Within HSE06-D3//r2SCAN+rVV10, tricarbonyl(2,3-dimethylbutadiene)ruthenium adsorbed on amorphous Si2N2O with 1.7 NH2, 3.4 OH and 3.4 NH per nm² (0.85 intact molecules per nm²) (remark: not checked against measurements; one small patch, and a learned potential made the glass; the surface is metastable, as it has a lower form) is found to have an adsorption energy E_ads (negative = exothermic) of -0.88 eV.
CoCp(CO)2 adsorbed on chlorinated monoclinic HfO2(-111), with 2.3 terminal Cl and 6.9 bridging Cl per nm² (0.76 intact molecules per nm²) was studied in rev-vdW-DF2//r2SCAN+rVV10 (remark: not checked against measurements), where its adsorption energy E_ads (negative = exothermic) equals -0.48 eV.
Mo(NtBu)2(NMe2)2 adsorbed on bare RuO2(110) (0.85 intact molecules per nm²) was studied in r2SCAN+rVV10 (remark: this method missed its lab check; partly dissociated, with a bond stretched by over 18%; the slab's magnetism is unchecked; the slab's magnetism is probably much exaggerated; at best metastable, as a reacted form is lower in r2SCAN+rVV10), where its adsorption energy E_ads (negative = exothermic) equals -3.29 eV.
Within r2SCAN+rVV10, AlMe3 adsorbed on fluorinated bixbyite In2O3(111), with 3.4 bridging F per nm² (0.56 intact molecules per nm²) (remark: not checked against measurements; counts from the monomer, though the vapour can be largely dimers; at best metastable, as a reacted form is lower in r2SCAN+rVV10) is found to have an adsorption energy E_ads (negative = exothermic) of -2.07 eV.